Computed values

* F-terminated monoclinic HfO<sub>2</sub>(001) (7.6 bridging F/nm²), surface Hf atom (bonded to 4 O and 2 F, and to O of the adsorbate; 1.0 Å below the adsorbate-free surface's top heavy atom) beside intact adsorbed EtOH, at a coverage of 0.95/nm²: HSE06 ΔSCF on r2SCAN+rVV10 geometries (remark: its lab check passed, but had no case like this; one of several forms of this termination; the surface is metastable, as it has a lower form; less sure for a transition metal in a compound) core-level Hf 4f7/2 binding-energy shift (relative to the substrate's own line) 0.14 eV